DFT results

Cs2NbAtBr5 [No. 42] / HSE / calculated band gap 1.4 eV
La2RhIr3Sn4 [P-4m2] / r²SCAN / bulk modulus 133 GPa